{"formula": "tetragonal Sr3Ga2O6", "sg": "I4/mmm, #139", "xc": "WC", "hole mass (harmonic mean over directions) [m_e]": 1.087}
{"formula": "Ba3MgO4", "sg": "Pmmm", "xc": "optB88-vdW", "hole mass (harmonic mean over directions) [m_e]": 0.868}
{"formula": "BaPdO3", "sg": "P63mc", "xc": "PBEsol+U", "remark": "doubtful", "hole mass (harmonic mean over directions) [m_e]": 3.155}
{"formula": "trigonal Cs3Ta2BiO9", "sg": "P-3m1, #164", "xc": "PBEsol", "remark": "doubtful", "hole mass (harmonic mean over directions) [m_e]": 1.364}
{"formula": "monoclinic SnLa2TiO6", "sg": "P21/c, #14", "xc": "r2SCAN", "hole mass (harmonic mean over directions) [m_e]": 0.609}
{"formula": "monoclinic In2S2BrI", "sg": "Cm, #8", "xc": "rVV10", "remark": "doubtful", "hole mass (harmonic mean over directions) [m_e]": 0.634}
{"formula": "trigonal Ba2Ca2O2SeTe", "sg": "P3m1, #156", "xc": "SOGGA", "hole mass (harmonic mean over directions) [m_e]": 0.832}
{"formula": "tetragonal B2NP", "sg": "P-4m2, #115", "xc": "TASK", "hole mass (harmonic mean over directions) [m_e]": 0.249}
{"formula": "Co2SbAsS2", "sg": "P21", "xc": "optB88-vdW+U", "remark": "doubtful", "hole mass (harmonic mean over directions) [m_e]": 0.351}
{"formula": "Te5Se3O16", "sg": "Pm", "xc": "r²SCAN+D3(BJ)", "remark": "doubtful", "hole mass (harmonic mean over directions) [m_e]": 1.231}
{"formula": "BaVBiO6", "sg": "P312", "xc": "PBEsol+U", "remark": "doubtful", "hole mass (harmonic mean over directions) [m_e]": 2.128}
{"formula": "orthorhombic Sr5CaAs4P2", "sg": "Amm2, #38", "xc": "HSE06", "hole mass (harmonic mean over directions) [m_e]": 0.546, "energy of mixing from Ca3As2P and Sr3As2P in the P-62m structure [meV/atom]": 5.026}
{"formula": "CsRbCaCl2Br2", "sg": "I4mm", "xc": "LDA", "remark": "doubtful", "hole mass (harmonic mean over directions) [m_e]": 2.163}
{"formula": "cubic Na3VO4 (sodium orthovanadate)", "sg": "P-43m, #215", "xc": "PBEsol", "remark": "doubtful", "hole mass (harmonic mean over directions) [m_e]": 6.430}
{"formula": "rhombohedral Ba3Sc4O9", "sg": "R-3, #148", "xc": "SOGGA", "remark": "doubtful: the cell's symmetry or starting geometry may have kept it from a lower structure", "hole mass (harmonic mean over directions) [m_e]": 1.206}
{"formula": "trigonal Hf2SnS4Se2", "sg": "P-3m1, #164", "xc": "r²SCAN+D3(BJ)-ATM", "hole mass (harmonic mean over directions) [m_e]": 0.555}
{"formula": "tetragonal InGa2AlSb4", "sg": "I-4, #82", "xc": "r2SCAN", "hole mass (harmonic mean over directions) [m_e]": 0.094, "shear modulus (Hill average) [GPa]": 30.57, "Young's modulus (Hill average) [GPa]": 76.58, "elastic constant C11 [GPa]": 80.87, "elastic constant C12 [GPa]": 37.26}
{"formula": "orthorhombic Na2AlI3", "sg": "Immm, #71", "xc": "r2SCAN", "hole mass (harmonic mean over directions) [m_e]": 0.447}
{"formula": "monoclinic Mg2SiTeSe3", "sg": "Cm, #8", "xc": "PBEsol", "remark": "doubtful", "hole mass (harmonic mean over directions) [m_e]": 0.853}
{"formula": "Al2AsSbO8", "sg": "Cmmm", "xc": "r²SCAN+rVV10", "hole mass (harmonic mean over directions) [m_e]": 1.307}
{"formula": "tetragonal InB4PAs4", "sg": "I-4, #82", "xc": "optB86b-vdW", "hole mass (harmonic mean over directions) [m_e]": 0.275}
{"formula": "CsNbI6", "sg": "R-3m", "xc": "SCAN+rVV10", "hole mass (harmonic mean over directions) [m_e]": 1.384}
{"formula": "rhombohedral Rb3K2AgBi2", "sg": "R-3m, #166", "xc": "PBEsol", "remark": "doubtful: the gap is so narrow that the bands may be inverted", "hole mass (harmonic mean over directions) [m_e]": 0.790}
{"formula": "rhombohedral KAl2NbO6", "sg": "R3, #146", "xc": "PBEsol", "remark": "doubtful", "hole mass (harmonic mean over directions) [m_e]": 3.819}